Simulation summary

Crystal & System & Functional & Remark & IAO atomic charge of oxygen in the electronic ground state [e] \\
\hline
HfO$_{2}$/SiO$_{2}$/Si(001) & O atom (bonded to 4 Hf at 2.10 to 2.23 Å; 4.9 Å into the amorphous HfO2 from the SiO2/HfO2 interface nearest the channel's upper face) in a stack & HSE & one small model of the interface & -0.78 \\
(001) silicon with a nitrided SiO$_{2}$ dielectric & O atom (bonded to 2 Si at 1.63 Å with an angle of 162°; 0.9 Å into the Si from the interface) in a stack & HSE & one small model of the interface & -0.91 \\
amorphous HfO2 on amorphous SiO2 (model 2) & O atom (bonded to 2 Si at 1.62 to 1.63 Å with an angle of 122°; 5.5 Å into the amorphous SiO2 from the interface) in a stack & HSE & one small model of the interface & -0.92 \\